Calculations on the (10-10) surface of Cu19As2 (P-3) with DFT (r2SCAN) yield a work function Φ of 4.39 eV. With r2SCAN+rVV10, we obtain for Hf2Be2PbTe2 (Cmmm) a density of 9.74 g/cm^3, a cohesive energy (E_coh) of 4.65 eV atom⁻¹ and a D(E_F) of 0.455 per eV per atom. With the study of a defect (r2SCAN, against HSE06's band edges), we obtain for interstitial H in wurtzite AlAs (P63mc) a defect formation energy E_f (E_F at midgap, most favorable chemical potentials) of 1.91 eV. Calculations on CoNi2Zn (P4/mmm) with DFT (r2SCAN) yield a net magnetic moment μ of 0.00 μB per atom. Calculations on the skutterudite Sn3Ir2Te3 (10-11) surface with r2SCAN+rVV10 yield a work function Φ of 4.56 eV. Calculations on YPd4Cu6Au2 (Immm) with DFT (r2SCAN) yield a net magnetic moment μ of 0.00 μB per atom. Calculations on Ca3HgZn2Al10Te20 (P1) with hybrid DFT (HSE06) yield a calculated minimum vertical gap between the valence and conduction bands of 2.33 eV. With r2SCAN0, we obtain for Ba7Ca8CdO16 (Pmn21) a density of 4.98 g/cm^3. Calculations on a neutral O vacancy in Li2Ga2W3TeO16 (P2) with DFT (r2SCAN) yield a ΔM_tot per vacancy of 0.00 μB. With DFT (r2SCAN), we obtain for Hf (I-43d) an enthalpy of formation of 0.11 eV atom⁻¹. With DFT (r2SCAN), we obtain for Sr13Nb4O23 (C2) a net magnetic moment μ of 0.00 μB per atom. With DFT (r2SCAN), we obtain for the LiTiTa3N5 (150) surface (C2/m) a work function Φ of 3.69 eV.